## BiSb3S3Te3 (space group R3m), -2% uniaxial strain along [100]
PBE+D3(BJ) results
mean transverse strain ε<sub>trans</sub>: 0.698 %

## NiAgCu<sub>4</sub>Al<sub>2</sub> (space group R3m, rhombohedral), +0.8% uniaxial strain along [11-20]
GGA-PBEsol results
mean transverse strain ε<sub>trans</sub>: -0.341 %